Calculations on Ba4CoTi3O11 (I4mm) with r²SCAN yield a net magnetization of 0.00 μB per atom.
With r²SCAN, we obtain for Ni2SbTe2 (P63/mmc) a net magnetization of 0.00 μB per atom.
Calculations on Heusler Fe2GaTi with PBE yield a net magnetization of 0.22 μB per atom.
Calculations on Ca2O4Ti (Fd-3m) with HSE06 yield a net magnetization of 0.00 μB per atom.
Calculations on MnSnTe5 (I-4) with r2SCAN+rVV10 yield a net magnetization of 0.00 μB per atom.
Calculations on BaO3Si (Pnma) with r2SCAN+rVV10 yield a net magnetization of 0.00 μB per atom.
With r²SCAN, we obtain for F6MgRb2Zn (P4/mmm) a net magnetization of 0.00 μB per atom.
Calculations on EuF2 (P63/mmc) with r²SCAN yield a net magnetization of 2.33 μB per atom.
Calculations on Cu2KNbSe4 (Ama2) with r²SCAN yield a net magnetization of 0.00 μB per atom.
With PBE, we obtain for Ce2Cu11Pd6 (R-3m) a net magnetization of 0.08 μB per atom.
With r²SCAN, we obtain for O7Sr2V2 (C2/m) a net magnetization of 0.00 μB per atom.
Calculations on ReSe2Tl (R3) with r2SCAN+rVV10 yield a net magnetization of 0.00 μB per atom.